First-principles data

MoNiPt₂ [I4/mmm] by r²SCAN => states at Fermi level with spin-orbit coupling 0.70 per eV per atom
EuPdAu₄ [R3m] by r²SCAN => states at Fermi level with spin-orbit coupling 0.61 per eV per atom
La₂ScSb₂ [P4/mbm] by r²SCAN+rVV10 => states at Fermi level with spin-orbit coupling 0.85 per eV per atom
La₂RhTe [P2₁/m] by r²SCAN+rVV10 => states at Fermi level with spin-orbit coupling 0.47 per eV per atom
HfRh₂Sn₂ [Pmmn] by r²SCAN => states at Fermi level with spin-orbit coupling 0.42 per eV per atom
Mg₃MnAu₆ [P2₁/m] by r²SCAN => states at Fermi level with spin-orbit coupling 0.33 per eV per atom
Ni₃IrZn [P2₁/c] by r²SCAN => states at Fermi level with spin-orbit coupling 0.79 per eV per atom, cohesive energy with spin-orbit coupling 4.40 eV/atom
Cu₂NpI₆ [C2/m] by r²SCAN+U+rVV10 => states at Fermi level with spin-orbit coupling 0.48 per eV per atom
Hf₄GaC₂ [Cmcm] by r²SCAN => states at Fermi level with spin-orbit coupling 0.42 per eV per atom
Gd₂Ir₃Ge₅ [Ibam] by r²SCAN => states at Fermi level with spin-orbit coupling 0.33 per eV per atom
Y3Ir4Sn4 [Immm] by r²SCAN => states at Fermi level with spin-orbit coupling 0.52 per eV per atom
Sr₃CrTa₂O₉ [P3̄m1] by r²SCAN+U => states at Fermi level with spin-orbit coupling 0.13 per eV per atom
VW2Mn5B2 [P4/mbm] by r²SCAN => states at Fermi level with spin-orbit coupling 0.49 per eV per atom, cohesive energy with spin-orbit coupling 4.99 eV/atom
Hf2Cr3Al [R-3m] by r²SCAN => states at Fermi level with spin-orbit coupling 0.81 per eV per atom, cohesive energy with spin-orbit coupling 4.41 eV/atom
CaPt₂ZnSi₂ [P3̄m1] by r²SCAN => states at Fermi level with spin-orbit coupling 0.29 per eV per atom, cohesive energy with spin-orbit coupling 4.62 eV/atom
Pd2PtSn4 [R-3m] by r²SCAN => states at Fermi level with spin-orbit coupling 0.33 per eV per atom
ZrTaZn₄ [F4̄3m] by r²SCAN => states at Fermi level with spin-orbit coupling 0.51 per eV per atom, cohesive energy with spin-orbit coupling 3.39 eV/atom
Li₄TlInBi₂ [P4/mmm] by r²SCAN => states at Fermi level with spin-orbit coupling 0.03 per eV per atom
Ti₁₀Ge₃Sb₃ [P6̄2m] by r²SCAN => states at Fermi level with spin-orbit coupling 0.69 per eV per atom
SrAu₂Al₃ [C2/m] by r²SCAN => states at Fermi level with spin-orbit coupling 0.44 per eV per atom
Sr₅Ga₂Al₃Sn [P6̄m2] by r²SCAN => states at Fermi level with spin-orbit coupling 0.37 per eV per atom
La₄PtAl [P2₁/m] by r²SCAN => states at Fermi level with spin-orbit coupling 0.98 per eV per atom, cohesive energy with spin-orbit coupling 4.57 eV/atom
Nb₅VIr₂ [P4̄m2] by r²SCAN => states at Fermi level with spin-orbit coupling 0.57 per eV per atom, cohesive energy with spin-orbit coupling 6.62 eV/atom
Pt₅AlSb [P4/mmm] by r²SCAN => states at Fermi level with spin-orbit coupling 0.18 per eV per atom